cubic Ca1 Fe1 Nb1 O6 Sr1 (No. 216); r2SCAN+U; theoretical Eg 2.6 eV
tetragonal Co2 Fe1 Pd1 (No. 82); r2SCAN; theoretical Eg 0.0 eV
PbTiBr6 (R-3); r2SCAN+rVV10; theoretical Eg 1.3 eV
monoclinic Hf1 O5 Y2 (No. 9); HSE06; theoretical Eg 4.6 eV
trigonal Cu1 P3 Si2 (No. 144); HSE06 with spin-orbit coupling; theoretical Eg 0.8 eV
tetragonal Al2 La2 O9 Sr3 (No. 139); HSE06; theoretical Eg 4.3 eV
monoclinic ordered LiAlSe0.5S1.5 (No. 7); an optimally tuned hybrid with spin-orbit coupling; theoretical Eg 6.1 eV
monoclinic Cs1 In1 Te4 Zn2 (No. 3); HSE06; theoretical Eg 1.7 eV
monoclinic Ag2 Hg1 S2 (No. 14); r2SCAN; theoretical Eg 0.9 eV
cubic F6 Na1 Rb2 Rh1 (No. 225); PBE; theoretical Eg 1.9 eV
cubic K2PtBr6 (No. 225); r2SCAN+rVV10; theoretical Eg 1.2 eV
O3-NaTiO2 (R-3m); r2SCAN+U; theoretical Eg 1.4 eV